Computed values

HCl(ads) on (Al,Ni)-terminated NiAl(110) with O preadsorbed at 8.5 nm⁻², A = 0.94 nm² by rev-vdW-DF2 -> net QTAIM charge on the adsorbate 0.02 e, adsorption-induced work function change -0.57 eV, ω$_{max}$ of the adsorbate (harmonic) 2812 cm-1
Al(Me-amd)I adsorbed on Al/Co-terminated CoAl(110), Me-amd: N,N'-dimethylacetamidinate by rev-vdW-DF2 (remark: a bond is so stretched that an adsorbate may be little more than its pieces) -> net QTAIM charge on the adsorbate 0.60 e, Δφ on adsorption at 0.91 nm² per adsorbate -1.71 eV, ω$_{max}$ of the adsorbate (harmonic) 3055 cm-1
ZrCl$_{4}$/Ir(111), clean surface, not dissociated, surface concentration 0.98E14 cm-2 by r²SCAN+rVV10 -> net atoms-in-molecules (Bader) charge on the adsorbate -0.05 e, work function change upon adsorption -0.02 eV
SiCl adsorbed on Si-terminated C54-TiSi2(111) by rev-vdW-DF2 -> net QTAIM charge on the adsorbate -0.38 e, Δφ on adsorption at 1.36 nm² per adsorbate 0.12 eV, ω$_{max}$ of the adsorbate (harmonic) 516 cm-1
ZnMe2 adsorbed on β-Si3N4(0001) with 6.0 NH2 and 6.0 NH per nm², coverage 0.67 per nm², intact by r²SCAN+rVV10 -> net atoms-in-molecules (Bader) charge on the adsorbate -0.09 e, vacuum level shift upon adsorption 0.73 eV
atomic N adsorbed on chlorinated monoclinic HfO2(-111), with 2.3 terminal Cl and 6.9 bridging Cl per nm², coverage 0.76 per nm² by r²SCAN+rVV10 (remark: at best metastable, as a reacted form is lower in r2SCAN+rVV10) -> net atoms-in-molecules (Bader) charge on the adsorbate -0.62 e, vacuum level shift upon adsorption -0.07 eV, absolute value of the Hirshfeld magnetic moment on the adsorbate 0.70 μB
ZnCl adsorbed on Rh(111) already carrying 11.9 Zn adatoms per square nanometre, A = 1.01 nm² by rev-vdW-DF2 (remark: the surface itself rearranges) -> net QTAIM charge on the adsorbate -0.08 e, adsorption-induced work function change 0.17 eV, ω$_{max}$ of the adsorbate (harmonic) 262 cm-1
SiMe3(NHSiMe3) adsorbed on bare amorphous InGaZnO4, not dissociated, surface concentration 0.86E14 cm-2 by r²SCAN+rVV10 (remark: one small patch, and a learned potential made the glass; a bond of the surface opens) -> net atoms-in-molecules (Bader) charge on the adsorbate 0.19 e, vacuum level shift upon adsorption -1.11 eV
benzotriazole adsorbed on bare Ru(0001), not dissociated, surface concentration 0.99E14 cm-2 by r²SCAN+rVV10 -> net atoms-in-molecules (Bader) charge on the adsorbate -0.94 e, work function change upon adsorption -1.21 eV
CH2NH2 adsorbed on Ni-terminated δ-Ni2Si(100) (axes b < a < c) by rev-vdW-DF2 -> net QTAIM charge on the adsorbate -0.14 e, Δφ on adsorption at 1.05 nm² per adsorbate -0.71 eV, ω$_{max}$ of the adsorbate (harmonic) 3395 cm-1
butanal adsorbed on TiN(111), with a full layer of O in the places of the next N, and H on one O in three, not dissociated, surface concentration 1.08E14 cm-2 by r²SCAN+rVV10 (remark: an idealized termination; at best metastable, as a reacted form is lower in r2SCAN+rVV10) -> net atoms-in-molecules (Bader) charge on the adsorbate 0.02 e, work function change upon adsorption -0.20 eV
CoCp adsorbed on Si-terminated CoSi2(111) by rev-vdW-DF2 -> net QTAIM charge on the adsorbate 0.17 e, Δφ on adsorption at 1.12 nm² per adsorbate -1.02 eV, ω$_{max}$ of the adsorbate (harmonic) 3151 cm-1
CH$_{3}$N(C)CHCH(O)N(CH)CH$_{3}$ adsorbed on the Co (0001) facet by rev-vdW-DF2 -> net QTAIM charge on the adsorbate -1.45 e, Δφ on adsorption at 0.85 nm² per adsorbate -1.75 eV, ω$_{max}$ of the adsorbate (harmonic) 3033 cm-1
Me-amd adsorbed on Al-terminated θ-CuAl2(001) precovered with 10.9 Al per nm², 1.46 nm² cell, Me-amd: N,N'-dimethylacetamidinate by rev-vdW-DF2 -> net QTAIM charge on the adsorbate -0.94 e, adsorption-induced work function change -0.89 eV, ω$_{max}$ of the adsorbate (harmonic) 3068 cm-1
MoO2Cl2 adsorbed on Mo(110) precovered with 14.3 Zn per nm², 1.12 nm² cell by rev-vdW-DF2 -> net QTAIM charge on the adsorbate -1.05 e, adsorption-induced work function change 0.44 eV, ω$_{max}$ of the adsorbate (harmonic) 815 cm-1
Et2O adsorbed on bare Cu(111), not dissociated, surface concentration 1.14E14 cm-2 by r²SCAN+rVV10 -> net atoms-in-molecules (Bader) charge on the adsorbate -0.03 e, work function change upon adsorption -1.24 eV